Calculated properties

r²SCAN run on Y2Al2Ge3 (C2/m) finished: unscreened plasma energy of free electrons = 2.65 eV, least unscreened plasma energy over polarisations = 1.98 eV, lowest plasmon = 15.41 eV, sunlight absorbed by an opaque piece = 51 %, daylight through a 10 nm film = 23 %, width of hyperbolic range = 0.00 eV
r²SCAN run on AuCe2Si3 (#187) finished: formation energy = -0.79 eV/atom
r2SCAN+rVV10 shifted to the HSE06 gap run on AsF5Tl2 (#63) finished: refractive index at long wavelengths = 1.86, electronic permittivity = 3.47, refractive index at 589 nm = 1.90, birefringence at long wavelengths = 0.080, birefringence at 589 nm = 0.088, Abbe number = 29
r²SCAN run on GaPdSc2 (#123) finished: formation energy = -0.79 eV/atom
r2SCAN+rVV10 run on AuSbSe (#8) finished: mean Bader charge (Au) = -0.31 e, mean Bader charge (Sb) = 0.74 e, mean Bader charge (Se) = -0.43 e
r2SCAN+U run on iron(III) molybdate (#2) finished: distance to the next valence band of its spin = 0.05 eV
r²SCAN run on F6PbRb2Zn (#225) finished: electrons per atom (filled shells, Zn 3d) = 10, band centre from the valence band top (filled shells, Zn 3d) = -3.88 eV, electrons per atom (filled shells, F 2p) = 5.7, band centre from the valence band top (filled shells, F 2p) = -3.33 eV
r2SCAN+rVV10 run on Bi3Se4 (#65) finished: mean Bader basin volume (Bi) = 25.0 Å³, mean Bader basin volume (Se) = 33.4 Å³